AM05 run on ZrTaCSn (space group P3m1, no. 156) finished: mean density of states in a window of roughly ±0.4 eV centred on EF = 0.449 states/eV per atom
r²SCAN run on pyrite-type GeN2 (space group Pa-3, no. 205), ε_biax = +1% in the (001) plane finished: ρ = 6.410 g/cm³, mean nearest-neighbor separation = 1.641 angstrom, shortest bond length from N to its first coordination sphere = 1.459 angstrom, maximum first-shell N–neighbour separation r_max = 1.459 angstrom, out-of-plane strain ε⊥ for the (001) orientation = -0.465 %
GGA-PBEsol run on hafnium tritelluride (HfTe3) (space group P4/nmm, no. 129) finished: atomic volume = 27 Å³ per atom
GGA-PBEsol run on CaIn2CdCl6 (space group R3, no. 146) finished: K0 = 27 GPa
HSE run on L12 Pd3Sn (space group Pm-3m) finished: heat of formation = -0.7 eV per atom
r²SCAN run on V6MnRu (space group P4/mmm, no. 123) finished: atomic volume = 13 Å³ per atom
TASK run on Ba4NiBiO8 (space group Cmmm, no. 65) finished: mean density of states in a window of roughly ±0.4 eV centred on EF = 0.141 states/eV per atom
MACE-MPA-0 (machine-learned potential) run on RbMgBiCl6 (space group P312, no. 149) finished: Hill-averaged shear modulus GH = 5.49 GPa, Young's modulus E in the Hill approximation = 14.41 GPa, C11 = 30.62 GPa, C12 = 15.46 GPa, C13 = 8.21 GPa, C33 = 10.82 GPa
HSE run on Sr2GaSiN (space group P21/m, no. 11) finished: calculated smallest valence-to-conduction band gap at the same k-point = 1.370 eV
r²SCAN run on Sr4Hf3O10 (space group I4/mmm), +0.5% biaxial strain in the (110) plane finished: out-of-plane strain ε⊥ for the (110) orientation = -0.355 %
r2SCAN+D3(BJ) run on TiTa2S2Se4 (space group P3m1, no. 156) finished: atomic volume = 22 Å³ per atom
EAM (force field) run on CuTa4W5 (space group P4/mmm) finished: wavenumber of the lowest-lying optical phonon at the Brillouin zone centre (negative if imaginary) = 49.93 cm-1
r²SCAN run on Hf4TiW (space group Amm2, no. 38) finished: heat of formation = 0.1 eV per atom
mBEEF run on Y2AuMg (space group Fm-3m, no. 225), ε_biax = +1% in the (111) plane finished: calculated band gap Eg = 0.0 eV
PET-OMAD-S (machine-learned potential) run on thallium arsenic selenide (Tl3AsSe3) (space group R3m, no. 160), [1-100] axis strained uniaxially by +1.5% finished: energy difference ΔE with respect to the unstrained lattice = 0.186 meV/atom, tension-positive uniaxial stress = 0.131 GPa
GGA-PBEsol run on Zr3Ge (space group Pm-3n, no. 223), at the lattice parameters of Nb3Ge finished: K0 = 222 GPa
MACE-MPA-0 (machine-learned potential) run on Ta2Nb3Au (space group Cmmm, no. 65) finished: heat of formation = 0.0 eV per atom
rev-vdW-DF2 run on ruthenium tetroxide (RuO4) (space group C2/c, no. 15) finished: absorption edge at α = 10 μm⁻¹ = 2.546 eV, R(589 nm) = 26.15 %, refractive index at 589 nm = 3.093, k (589 nm) = 0.000, refractive index at 193 nm = 1.760, k (193 nm) = 0.795
HSE run on ordered ZnS0.5Se0.25Te0.25 (space group Pm, no. 6), -2.4% biaxial strain in (001), no Poisson relaxation finished: calculated band gap Eg = 1.7 eV
DFT-LDA run on RbKNaAs (space group P63mc, no. 186) finished: Hill-averaged shear modulus GH = 10.99 GPa, Young's modulus E in the Hill approximation = 27.54 GPa, C11 = 37.40 GPa, C12 = 12.49 GPa, C13 = 10.24 GPa
Stillinger-Weber (force field) run on Hg2Cd2S3Te (space group Cm) finished: atomic volume = 27 Å³ per atom
rev-vdW-DF2 run on HfSn2PtTe8 (space group P2/m, no. 10) (remark: doubtful: it relaxed to a cell whose proportions differ from the given one's by over 8%) finished: heat of formation = -0.3 eV per atom
PET-OMat-S (machine-learned potential) run on Ga4B3N6As (space group R3m) finished: atomic volume = 10 Å³ per atom
MS2 run on Cd6S2SeTe3 (space group Cm, no. 8) finished: reciprocal of the direction-averaged inverse hole effective mass = 0.222 m0